r²SCAN run on Ti5MoN6 (C2/m) (remark: metallic, and in good metals electrons carry most of the heat) finished: bulk over shear modulus = 1.71, longitudinal sound speed = 9.49 km/s, transverse sound speed = 5.44 km/s, mean sound speed = 6.04 km/s, Debye temperature = 848 K, minimum lattice thermal conductivity = 2.5 W/(m K)